First-principles data

When ordered Si0.25Ge0.75 [P-6m2, no. 187] is calculated with PBE, the formation energy from the elements is 0.02 eV/atom.

We ran PBE on Hf2VC3 [C2/m, no. 12] (uniaxial strain ε = -2% along [010]) and found that its electronic density of states near the Fermi level (within about 0.4 eV) is 0.368 states/eV per atom, its E_strained − E_unstrained is 6.398 meV atom⁻¹ and its uniaxial normal stress (compression negative) is -9.108 GPa.

When ordered In0.5Ga0.5S0.25Se0.75 [P3m1, no. 156] (-1.5% (0001) biaxial strain) is calculated with PET-OMat-S+D3(BJ) (machine-learned potential), the E_strained − E_unstrained is 3.690 meV atom⁻¹ and the direction-averaged in-plane stress σ_ip (positive for tension) is -1.577 GPa.

We ran r2SCAN on B1 RbF and found that its bulk modulus B_0 is 31 GPa. Measurements on RbF (Fm-3m) find a bulk modulus of 26.68 GPa (rocksalt, 298 K, isothermal, from compiled elastic constants).

When Ru3Co [Imm2] is calculated with PBEsol, the maximum first-shell bond length around cobalt is 2.664 Å.

When GeSb2SeTe3 [R3m] (-0.8% biaxial strain in the (0001) plane) is calculated with rev-vdW-DF2, the (0001) out-of-plane strain is 0.941 %.

When Ge7Si [P3m1] is calculated with r2SCAN, the lowest Γ-point phonon frequency excluding acoustic modes (imaginary reported as negative) is 54.13 cm⁻¹.

When ordered K0.5Li0.5TaO3 [R3, no. 146] is calculated with PBE, the mean atomic volume is 12.8 Å^3/atom.